## GaNi<sub>7</sub> in I4/mmm
MACE-MPA-0 (machine-learned potential) results
formation energy: -0.13 eV atom⁻¹

## GaIn<sub>3</sub>S<sub>4</sub> in Cm, biaxially strained by +1% in the (100) plane
r2SCAN+D3(BJ) results
cell parameter a: 16.14 Å
unit-cell parameter b: 3.829 Å
length of lattice vector c: 6.662 Å
ρ<sub>calc</sub>: 4.419 g cm⁻³
nearest-neighbor distance averaged over all atoms: 2.455 Å
shortest In–X distance (X in the first shell): 2.503 Å

## O<sub>7</sub>SiSr<sub>3</sub>Ti in I4mm
HSE06 results
calculated minimum direct energy gap: 3.683 eV

## Al<sub>6</sub>As<sub>3</sub>GaP<sub>4</sub> in R3m
PET-MAD-S 1.6 (machine-learned potential) results
Hill shear modulus: 44.02 GPa
Young's modulus E in the Hill approximation: 110.2 GPa
C11: 141.5 GPa
C12: 44.96 GPa
C13: 35.32 GPa
C33: 152.3 GPa

## Au<sub>4</sub>Ca<sub>2</sub>GaGe<sub>3</sub> in P-4m2, uniaxial strain ε = +0.5% along [001]
PBEsol results
calculated energy gap: 0.00 eV

## NO<sub>2</sub>SiY in Imma
HSE06 results
ρ<sub>calc</sub>: 5.730 g cm⁻³
nearest-neighbor distance averaged over all atoms: 1.915 Å
cell parameter a: 5.071 Å
unit-cell parameter b: 7.225 Å
length of lattice vector c: 5.156 Å
mean bond length between the Y site and its 5 nearest neighbours: 2.370 Å

## GeBr2 in P-3m1
rev-vdW-DF2 results
calculated minimum direct energy gap: 2.093 eV

## Ca2GdIn9 in I4/mmm
SevenNet-l3i5 (machine-learned potential) results
V/N: 26.1 Å³/atom

## CGe<sub>2</sub>Si<sub>2</sub> in Imm2, biaxially strained by -1.2% in the (100) plane
PET-OMat-S (machine-learned potential) results
ΔE vs. the undeformed cell: 3.271 meV per atom
average of the two in-plane principal stresses (tension taken as positive): -2.465 GPa

## Ge1 O8 Sc1 Si1 Ta1 in I-4m2, under biaxial strain of +2.4% in the (001) plane
r2SCAN results
cell parameter a: 6.713 Å
length of lattice vector c: 5.967 Å
ρ<sub>calc</sub>: 5.614 g cm⁻³
nearest-neighbor distance averaged over all atoms: 1.763 Å
shortest Ge–X distance (X in the first shell): 1.745 Å
longest Ge bond length in the first coordination shell: 1.745 Å

## hexagonal gallium(II) sulfide, at a pressure of 4 GPa
HSE06+D3 results
cell parameter a: 3.526 Å
length of lattice vector c: 14.73 Å
ρ<sub>calc</sub>: 4.262 g cm⁻³
nearest-neighbor distance averaged over all atoms: 2.301 Å
shortest S–X distance (X in the first shell): 2.301 Å
longest S bond length in the first coordination shell: 2.301 Å
observed: GaS (GaS type, P63/mmc) at ambient pressure: a = 3.586 Å; GaS (P63/mmc) at ambient pressure: density 3.86 g/cm³ (298 K)

## AuPd<sub>2</sub>PtZn in Cmcm
PBEsol results
formation energy: -0.25 eV atom⁻¹

## Ga<sub>5</sub>Hf<sub>3</sub> in Pmmm
SevenNet-l3i5 (machine-learned potential) results
bulk modulus B<sub>0</sub>: 106 GPa

## Ag5BiO5 in C2/m, +0.8% biaxial strain in the (001) plane
r2SCAN results
density of states within about 0.4 eV of the Fermi energy: 0.344 states/eV per atom
ΔE vs. the undeformed cell: 0.611 meV per atom
average of the two in-plane principal stresses (tension taken as positive): 0.957 GPa

## CoRu<sub>7</sub>W<sub>2</sub> in P3m1
PBEsol+DMFT results
largest persistent d-electron local moment in the paramagnet: 0.342 μ_B
largest unscreened (instantaneous) d-shell local moment: 1.580 μ_B
m*/m<sub>band</sub>: 1.256

## Pb<sub>2</sub>SSe<sub>2</sub>Zn in I4mm
PET-OMAD-S (machine-learned potential) results
V/N: 24.4 Å³/atom